Computed values

15R-ZnS (space group R3m), (10-17) surface by DD-RSH-CAM, with the vacuum from r²SCAN → EA (DD-RSH-CAM) 3.04 eV, E_vac − E_VBM (DD-RSH-CAM) 7.09 eV [expt.: ZnS (phase not stated): electron affinity 3.9 eV (300 K), ionisation energy 7.5 eV]
Li2SeO3 (space group C2/m), (001) surface plane by DD-RSH-CAM, with the vacuum from r²SCAN+rVV10 → EA (DD-RSH-CAM) 0.32 eV, IP (DD-RSH-CAM, most stable surface) 8.01 eV